Computed values

[PET-OMat-S+D3(BJ) (machine-learned potential)] LiAgCuPS4 in Aem2: K0 = 60 GPa
[HSE06 hybrid DFT] Cd3Zn5Te8 in Pmm2, Bi substituting for Te (site 5 of 6), 1 in 16 (remark: doubtful): ΔE_sub = 2.23 eV
[r²SCANh] CsAlTe2 in I4/mcm, silicon substituting for aluminum (SiAl), 1 in 8: calculated widest gap in the density of states around EF = 1.368 eV, calculated energy separation between the highest filled and lowest empty states = 0.673 eV, total magnetization of the cell = 0.999 μ_B, highest spin moment of any atom = 0.153 μ_B
[DFT (PBEsol)] Ti2Mo6CN3 in C2, neutral interstitial oxygen atom (O_i), 36-atom cell, from the pure elements: defect formation enthalpy ΔHf = -2.19 eV
[r2SCAN meta-GGA] Hf6CuAs2 in P31m: DOS within ~0.4 eV of EF = 0.613 states/eV per atom
[DD-RSH-CAM] ordered Li0.5Na0.5PbBr3 in R3: calculated VBM–CBM gap = 4.66 eV
[DFT (PBEsol)] Fe3NiB4 in Imm2: atomic volume = 7.8 A^3/atom
[r2SCAN meta-GGA] Ca2Pd3Ga in R-3m, neutral gallium vacancy (VGa), 24-atom cell: DOS within ~0.4 eV of EF = 0.355 states/eV per atom